Computed values

rock salt ZnTe / AM05 / electronic DOS in a window of about ±0.2 eV centered on the Fermi energy 0.486 states/eV per atom / average Fermi velocity 6.270 10⁵ m/s
Hf3NbCN3 (Amm2), biaxial ε∥ = -0.5%, (001) plane / HSE06 / electronic DOS in a window of about ±0.2 eV centered on the Fermi energy 0.248 states/eV per atom / energy difference ΔE with respect to the unstrained lattice 1.228 meV per atom / mean in-plane stress (negative in compression) -3.549 GPa
AuCu4In (Cmmm) / r2SCAN+rVV10 / electronic DOS in a window of about ±0.2 eV centered on the Fermi energy 0.283 states/eV per atom
Ru (Pm-3n) / PBEsol / electronic DOS in a window of about ±0.2 eV centered on the Fermi energy 1.333 states/eV per atom
WPt5 (P4/mmm) / LDA / electronic DOS in a window of about ±0.2 eV centered on the Fermi energy 1.195 states/eV per atom
Ag4CuIn3 (P3m1), biaxial ε∥ = +0.8%, (11-20) plane / optB88-vdW / electronic DOS in a window of about ±0.2 eV centered on the Fermi energy 0.286 states/eV per atom
BaCoRh4P2 (Immm) / HSE06 / electronic DOS in a window of about ±0.2 eV centered on the Fermi energy 0.249 states/eV per atom
PtNb2Se6 (C2/m), (010) biaxial strain, ε∥ = +1.6%, ε⊥ = 0 / rev-vdW-DF2 / electronic DOS in a window of about ±0.2 eV centered on the Fermi energy 0.212 states/eV per atom / energy difference ΔE with respect to the unstrained lattice 3.302 meV per atom / mean in-plane stress (negative in compression) 1.586 GPa
VRu3 (Pm-3m) / r²SCAN / electronic DOS in a window of about ±0.2 eV centered on the Fermi energy 1.087 states/eV per atom / average Fermi velocity 4.688 10⁵ m/s
L12 Fe3Pt (Pm-3m), biaxial ε∥ = -0.5%, (111) plane / r²SCAN (remark: doubtful: the average over energy may be far from the value at the Fermi level itself, and can even change the other way) / electronic DOS in a window of about ±0.2 eV centered on the Fermi energy 0.930 states/eV per atom
MgTi3Ru4 (R-3m) / r²SCAN / electronic DOS in a window of about ±0.2 eV centered on the Fermi energy 0.641 states/eV per atom
MnCr3Ga4 (P4/mmm) / r²SCAN / electronic DOS in a window of about ±0.2 eV centered on the Fermi energy 0.407 states/eV per atom / spin polarization near the Fermi level -39.89 % / maximum local spin moment 2.785 μ_B
YNi2Ge2 (P4/nmm) / PBEsol / electronic DOS in a window of about ±0.2 eV centered on the Fermi energy 0.571 states/eV per atom
Co3CuInSn (P3m1) / AM05 / electronic DOS in a window of about ±0.2 eV centered on the Fermi energy 0.634 states/eV per atom
Ta2Cd (I4/mmm) / WC / electronic DOS in a window of about ±0.2 eV centered on the Fermi energy 1.118 states/eV per atom / average Fermi velocity 3.142 10⁵ m/s
Nb2Pt5Al (Pmmm) / WC / electronic DOS in a window of about ±0.2 eV centered on the Fermi energy 1.033 states/eV per atom